According to r²SCAN, an In atom (bonded to 6 O at 2.06 to 2.53 Å) in amorphous In-Zn oxide (In:Zn = 2:1) (defect-free, quenched sample 7) (remark: such values missed their lab check, which had only other elements; a learned potential made the glass) has a ¹¹⁵In quadrupolar coupling constant C_Q of -269 MHz and a η_Q of 0.73.